DFT results

InGaAs2(112) [zincblende (110)] with an AlInP2(100) [zincblende (110)] overlayer, lattice match 3 | r2SCAN+rVV10 with dielectric-dependent hybrid r2SCAN band edges (remark: not checked against measurements) | valence band offset (AlInP2 relative to InGaAs2): -0.86 eV | conduction band offset (AlInP2 relative to InGaAs2): 0.92 eV
NaMgF3(001) with a Dy2O3(110) overlayer | r2SCAN+rVV10 with HSE06 band edges (remark: 4f levels left out) | valence band offset (Dy2O3 relative to NaMgF3): 3.31 eV | conduction band offset (Dy2O3 relative to NaMgF3): -0.81 eV
I-42d CuAlSe2(110) on F-43m ZnS(110) | r2SCAN+rVV10 with dielectric-dependent hybrid r2SCAN band edges | valence band offset (CuAlSe2 relative to ZnS): 1.35 eV
CdSiAs2(110) with an AgInS2(110) overlayer, lattice match 3 | r2SCAN+rVV10 (remark: this method missed its lab check) | valence band offset (AgInS2 relative to CdSiAs2): -0.55 eV | conduction band offset (AgInS2 relative to CdSiAs2): -0.87 eV
Ga2Se3(010) with a Cu2SnS3(010) overlayer | r2SCAN+rVV10 with HSE06 band edges | valence band offset (Cu2SnS3 relative to Ga2Se3): 0.90 eV | conduction band offset (Cu2SnS3 relative to Ga2Se3): -0.55 eV
BaSiO3(001) with a WS2(0001) overlayer | r2SCAN+rVV10 with HSE06 band edges | valence band offset (WS2 relative to BaSiO3): 1.35 eV | conduction band offset (WS2 relative to BaSiO3): -3.61 eV
SrNb2O6(010) with a Ge(110) overlayer | r2SCAN+rVV10 with HSE06 band edges | valence band offset (Ge relative to SrNb2O6): 4.28 eV | conduction band offset (Ge relative to SrNb2O6): 0.44 eV
Ca2AsI(0001) with a La2Zr2O7(110) overlayer | r2SCAN+rVV10 with HSE06 band edges | valence band offset (La2Zr2O7 relative to Ca2AsI): -1.48 eV | conduction band offset (La2Zr2O7 relative to Ca2AsI): 1.97 eV
Si2N2O(010) with a SeO2(100) overlayer | r2SCAN+rVV10 with HSE06 band edges | valence band offset (SeO2 relative to Si2N2O): -0.72 eV | conduction band offset (SeO2 relative to Si2N2O): -2.35 eV
P-4m2 Si3Ge(110) [diamond structure (100)] on Pnma Sb2Se3(100) | r2SCAN+rVV10 with HSE06 band edges | valence band offset (Si3Ge relative to Sb2Se3): -0.17 eV | conduction band offset (Si3Ge relative to Sb2Se3): -0.68 eV
BaSiF6(11-20) with a ThCu2P2(0001) overlayer | r2SCAN+rVV10 with HSE06 band edges | valence band offset (ThCu2P2 relative to BaSiF6): 5.79 eV | conduction band offset (ThCu2P2 relative to BaSiF6): -4.17 eV
AlGaAs2(112) [zincblende (110)] with an AlAs(110) overlayer, lattice match 2 | HSE06 (remark: not checked against measurements) | valence band offset (AlAs relative to AlGaAs2): -0.28 eV | conduction band offset (AlAs relative to AlGaAs2): -0.07 eV